rev-vdW-DF2 predicts that CO-precovered Rh(111) (9.9 CO per nm²) with adsorbed HCO (simulation cell of 1.01 nm² in the surface plane) (remark: this method missed its lab check on clean surfaces; an adsorbed state may be short-lived) has an E$_{ads}$ − E$_{ads}$(clean surface), positive if weaker of 0.40 eV.
scalar-relativistic CCSD(T) gives a pair of neutral K and Bi atoms in vacuum (lowest-lying state found, measured from the free-atom dissociation limit) (remark: not checked against measurements) a V(r = 0.9 Å) of 301.7 eV and a V(r = 1 Å) of 201.4 eV.
HSE06 on r2SCAN geometries predicts that a Ga atom (neighbours O at 1.82, 1.89, 1.89 and 1.91 Å; nearest metal Zn at 2.76 Å; 2.76 Å from the defect) at interstitial H (charge 0; as H on metal; nearest metals Zn at 1.7 Å, Ga at 2.8 Å, Ga at 2.8 Å, Zn at 3.0 Å and Zn at 3.1 Å) in amorphous In-Ga-Zn oxide (In:Ga:Zn = 1:3:2) (remark: a learned potential made the glass; the structure isn't a minimum in HSE06; this method's Ga and In couplings were 30 to 70% too small in two measured radicals; the isotropic part lacks core polarization; this form is never the stable one in HSE06) has an isotropic hyperfine parameter for ⁶⁹Ga of -16.6 MHz, a smallest-magnitude principal value of the ⁶⁹Ga hyperfine tensor of -16.2 MHz, a ⁶⁹Ga hyperfine tensor eigenvalue of second-largest magnitude of -16.6 MHz and a largest-magnitude principal component of the gallium-69 hyperfine interaction of -16.9 MHz.
LDA predicts that 3L MoSe$_{2}$ (AbA CaC AbA) (site order: bottom to top, uppercase = anion) (remark: not checked against measurements; the LDA lacks long-range dispersion) has an interlayer binding energy per unit area per interface of 12.95 meV Å⁻².
r2SCAN+rVV10 predicts that the etch step (*Si)SiH3 + H(g) → *Si• + SiH4(g) (H• breaking the last Si-Si back bond; once the site has reacted with 2 H2) on Si(110) with a single hydrogen atom chemisorbed on each first-layer silicon atom (periodic slab with a lateral area of 1.25 nm²) (remark: this method missed its lab check on barriers; no saddle was found; semilocal DFT tends to lower or remove radicals' barriers) has an activation energy relative to the start of the reaction path of 0.00 eV and an overall reaction barrier, taken as the greatest climb from any state to a later one on the energy profile including desorption of 0.23 eV.
one-shot HSE06 on r2SCAN+rVV10 orbitals and geometries gives a freestanding (111) membrane of 8 cation layers taken from the rhombohedral R3 polymorph of HfO$_{2}$ (Miller indices based on a 5.1 × 5.1 × 5.1 Å unit cell, unpassivated, surfaces named according to the polarization before relaxation) (remark: not checked against measurements) a bulk energy difference ΔE, parent phase minus monoclinic (P21/c) phase of 211.0 meV per cation.
HSE06 predicts that a H–vacancy defect pair (H$_\text{i}$–Vac$_\text{Zn}$) in monoclinic InGaZnO$_{4}$ (indium gallium zinc oxide) [P2/m] (Ga and Zn ordered in rows, charge 0, spin 1/2, about C1 symmetry, nucleus: In with 6 O at 2.14 to 2.24 Å, 3.08 Å from the atom with the most spin) (remark: this charge is never the stable one) has a NQCC of ¹¹⁵In of 184 MHz, an EFG asymmetry parameter η of 0.69, a Voronoi spin population of the atom of -0.002 electrons, a N$_{s}$↑ − N$_{s}$↓ in the atom's PAW sphere of -0.001 electrons and a p-orbital spin population in the atom's PAW sphere of -0.002 electrons.
PBEsol on r2SCAN+rVV10 geometries predicts that a substrate-free ZrO$_{2}$ film 6 cation layers thick, cut parallel to the (010) plane of the antipolar Pbca crystal (reference cell for hkl: 10.1 × 5.3 × 5.1 Å, adsorbate loading per face: 2 H$_{2}$O per 51 Å²) (remark: not checked against measurements) has an energy with respect to the bulk monoclinic (P21/c) phase and isolated H$_{2}$O at 0 K of 138.1 meV per cation and a bulk energy difference ΔE, parent phase minus monoclinic (P21/c) phase of 41.0 meV per cation.
binary-encounter-Bethe (BEB) theory on Hartree-Fock orbitals with an ωB97M-V threshold gives gaseous BFBr2 (name: dibromofluoroborane) (remark: not checked against measurements) a k$_{iz}$ (Maxwellian, T$_{e}$ = 2 eV) of 1.8e-16 m³/s, a k$_{iz}$ (Maxwellian, T$_{e}$ = 3 eV) of 1.7e-15 m³/s, a k$_{iz}$ (Maxwellian, T$_{e}$ = 5 eV) of 1.2e-14 m³/s and a k$_{iz}$ (Maxwellian, T$_{e}$ = 10 eV) of 6.7e-14 m³/s.
rev-vdW-DF2//r2SCAN+rVV10 predicts that the reaction WOCl4 → WOCl3* + Cl* at a full inhibitor layer of butanethiol (bound by BuSH → C4H9* + S* + ½ H2; 2.7 per nm²), less one molecule per cell, on clean tungsten (110) surface (lateral cell area: 1.48 nm²) (remark: not checked against measurements) has a reaction energy from the separated reactants to the adsorbed products of -3.86 eV.
r2SCAN predicts that P substitution for Al at the (101)[010] symmetric tilt GB in CuAl$_{2}$ (θ phase) (on the Al site under the strongest compression, 1 solute/0.92 nm²) (remark: not checked against measurements; a lower structure of the clean boundary exists) has an energy change on moving the solute from a substitutional site in bulk CuAl$_{2}$ to the segregation site of -0.11 eV.
ωB97M-V/SMD//B3LYP-D4 predicts that the transition state in the aqueous cleavage of the Hf-N bond of Hf(NH2)3-NHHf(NH2)3 (a cluster model of a nitrogen-rich nitride of Hf) by OH⁻ (3 further explicit waters, etchant at 1 mol/L, hydrolysis; at this point: Hf-N breaks) has a Hf(central)–N(leaving) Wiberg index of 0.04, an IAO-derived charge of the hafnium center of 1.56 e and an IAO-derived partial atomic charge on the N being displaced of -1.02 e.